First-principles data

Q: What does r²SCAN give for AuLi8 (#139)?
A: The total magnetic moment per atom is 0.00 μ_B/atom.

Q: What does r²SCAN give for CaCd2P2 (#164)?
A: The total magnetic moment per atom is 0.00 μ_B/atom.

Task: estimate the r²SCAN result for AgORb3 (#221).
Answer: total magnetic moment per atom 0.00 μ_B/atom

Q: What does r²SCAN+rVV10 give for BaCr2Te4 (P-1) (remark: the magnetic order is undecided)?
A: The total magnetic moment per atom is 0.86 μ_B/atom.